Simulation summary

Within DFT-r2SCAN, InGa3Al4As8 (C2) is found to have a hole effective mass (harmonic mean over directions) of 0.193 m_e.

CdGeP2 (Amm2) was studied in r2SCAN-L, where its near-Fermi-level density of states (DOS, window half-width ≈ 0.4 eV) equals 0.242 states/eV per atom.

Within DFT-PBEsol, CaNi3O4 (Pm-3n) is found to have a mean atomic volume of 10 Å^3/atom.

Within DFT (LDA), Nb6CoPt (Pm-3) (remark: doubtful: it includes the strain energy of another functional's geometry) is found to have an E_form of -0.2 eV/atom.